Calculations on Lu2YScO6 [R32] with DFT-PBEsol yield a volume of 13.2 Å³/atom.
Calculations on Pd2PtFe9 [P4/mmm] (+1% biaxial strain in the (001) plane, other dimensions held) with DFT-PBEsol yield a calculated band gap of 0.00 eV.
With DFT (LDA), we obtain for SnNbS2Se2 [P2/m] a density of states within about 0.2 eV of the Fermi level of 0.461 states/eV per atom.
With DFT-PBE, we obtain for Al6Se7 [P21/m] (on the lattice of In6Se7) a mean electron effective mass of 0.36 m_e.
Calculations on ordered Cd0.5Zn0.5Te [R3m] (-2.25% biaxial strain in the (0001) plane, other dimensions held) with MACE-MPA-0 (machine-learned potential) yield a lowest optical phonon at the zone centre (negative if imaginary) of 29.30 cm⁻¹.
With DFT-PBEsol, we obtain for AlLaH6 [R-3m] (+1% biaxial strain in the (0001) plane, other dimensions held) (remark: without LO-TO splitting) a highest zone-center phonon frequency of 1600 cm-1.
With r²SCAN+D4, we obtain for Ga4TeSe2S [P3m1] a hole mass (harmonic mean over directions) of 0.275 m_e, a shear modulus (Hill average) of 18.52 GPa, a Young's modulus (Hill average) of 45.98 GPa, an elastic constant C11 of 98.86 GPa and an elastic constant C12 of 25.67 GPa.
With DFT-PBE, we obtain for InB2N2P [Cm] a formation energy of -0.23 eV/atom.